DFT results

Compound; Case; Theory; Remark; Highest filled level relative to the wurtzite phase's (aligned at the anions) [eV]; Lowest empty level relative to the wurtzite phase's (aligned at the anions) [eV]
Zn-doped layered hexagonal BeO (16.7% of cation sites, layers held flat); stress-free, one quasi-random Be40Zn8O48 cell; HSE06 on r2SCAN+rVV10 geometries; not checked against measurements; 0.07; -0.70